orthorhombic WNb in Cmmm by GGA-PBE -> volume 16.9 Å³/atom
ilmenite-type potassium metaantimonate by r²SCAN -> computed smallest direct gap 3.621 eV
Ru4Ge3Si in R3, -1.5% biaxial strain in the (0001) plane by GGA-PBE -> strain normal to the (0001) plane 0.942 %
rhombohedral ScBN2 in R3m, fixed InBN2 cell by RPBE -> computed smallest direct gap 2.666 eV
Sc2Ge2Te5 in P-3m1, +3% biaxial strain in the (0001) plane by rev-vdW-DF2 -> lattice constant a 4.294 Å, lattice constant c 16.69 Å, density 5.440 g/cm³, mean distance to the nearest neighbour 2.946 Å, shortest distance from Te to its first shell of neighbours 2.866 Å, longest distance from Te to its first shell of neighbours 3.099 Å
TiPtSe2Te2, two-dimensional crystal, uniaxial Δa/a0 = +4%, with a the shortest lattice vector by PET-OMAD-S (machine-learned potential) -> energy relative to the unstrained cell 8.456 meV/atom, uniaxial stress, positive in tension 1.886 N/m
tetragonal HfZrSe4 in P-4m2 by GGA-PBEsol (remark: without LO-TO splitting) -> highest zone-center phonon 231 cm-1
SnS in F-43m by LDA -> energy relative to the Cmcm structure 402.1 meV/atom
monoclinic Sn6SSe2Te3 in C2/m, +1% biaxial strain parallel to (001) by GGA-PBEsol -> longest distance from Se to its first shell of neighbours 2.993 Å, strain normal to the (001) plane -1.131 %
orthorhombic Ti2RuIrO8 in Cmm2, -3% axial strain along [010] at fixed cross-section by GGA-PBE -> mean distance to the nearest neighbour 1.930 Å, shortest distance from Ti to its first shell of neighbours 1.908 Å, longest distance from Ti to its first shell of neighbours 2.054 Å
monoclinic MgCd4O5 in Cm, +1% uniaxial deformation along [010] by GGA-PBEsol -> lattice constant a 11.62 Å, lattice constant b 3.514 Å, lattice constant c 8.583 Å, density 6.059 g/cm³, mean distance to the nearest neighbour 2.102 Å, shortest distance from O to its first shell of neighbours 1.972 Å
monoclinic BaCa7Zn4S12 in Pm by PET-OMat-S (machine-learned potential) (remark: without LO-TO splitting) -> highest zone-center phonon 339 cm-1